Compound  Case  Theory  Remark  Result
pristine TiN(100)  surface Ti atom (bonded to 5 N, and to C of the adsorbate; 0.2 Å above the adsorbate-free surface's top heavy atom) beside the adsorbed product of the step InMe3 → InMe2* + Me*, coverage 0.86 per nm²  r²SCAN+rVV10  the product may have lower forms  shortest bond length Ti-N 2.11 Å; longest bond length Ti-N 2.30 Å; bond length Ti-C (to the adsorbate) 2.14 Å
hydroxylated anatase TiO2(001) at a terminal OH coverage of 4.7 nm⁻²  Ti atom (in C6H16N2Ti; bonded to 2 N, and to 2 O of the surface) of the adsorbed product of the step O-H* + O-Ti(NEtMe)3* → (O)2Ti(NEtMe)2* + HNEtMe (earlier: Ti(NEtMe)4 binds at O-H and loses NEtMe as HNEtMe), coverage 0.78 per nm²  r²SCAN+rVV10  the real surface's full reconstruction is left out; the product may have lower forms  shortest bond length Ti-N 1.86 Å; longest bond length Ti-N 1.88 Å; shortest bond length Ti-O (to the surface) 1.88 Å; longest bond length Ti-O (to the surface) 1.91 Å; height above the adsorbate-free surface's top heavy atom 1.0 Å
hydroxylated hexagonal La2O3(0001) with a surface OH concentration of 10.0 × 10¹⁴ cm⁻²  Ti atom (in C6H18N3Ti; bonded to 3 N, and to 2 O of the surface) of the adsorbed product of the step O-H* + Ti(NMe2)4 → O-Ti(NMe2)3* + HNMe2, coverage 0.83 per nm²  r²SCAN+rVV10  one of several forms of this termination; the surface is metastable, as it has a lower form; the product may have lower forms  shortest bond length Ti-N 1.96 Å; longest bond length Ti-N 2.05 Å; shortest bond length Ti-O (to the surface) 1.79 Å; longest bond length Ti-O (to the surface) 2.12 Å; height above the adsorbate-free surface's top heavy atom 1.4 Å